Calculated properties

Formula	Symmetry	Functional	Formation energy [eV/atom]
LaAu2InGe	P4/nmm	DFT-r2SCAN	-0.72
Zr3Ru2Pd	P4/mmm	DFT-r2SCAN	-0.66
TiAu3Zn5	P63/mcm, hexagonal	DFT-r2SCAN	-0.25
HoYGeI2	P3m1, trigonal	r²SCAN+rVV10	-1.44
Y4Bi2AsTe	P2/m	r²SCAN+rVV10	-1.42
Rb2Ag2PaSe4	C2/m, monoclinic	r²SCAN+rVV10	-1.19
MnRh6Cu	P4/mmm, tetragonal	DFT-r2SCAN	-0.06
ordered VMnFeGe0.5Si0.5	P-4m2, tetragonal	DFT-r2SCAN	-0.27
La2Ag4Zn3Ga	P-4m2, tetragonal	DFT-r2SCAN	-0.29
NaAu2F7	C2/c, monoclinic	DFT-r2SCAN	-1.59
NiIr3	Cmmm	DFT-r2SCAN	0.04
MnPd9Bi2	P4/mmm	DFT-r2SCAN	-0.29
CuNpO4	P21/c, monoclinic	r²SCAN+U	-2.34
Y3Ru2Al9	Immm, orthorhombic	DFT-r2SCAN	-0.61
ZrNi5Si2	Immm, orthorhombic	DFT-r2SCAN	-0.55
Pd2Cu13	P-1, triclinic	DFT-r2SCAN	-0.04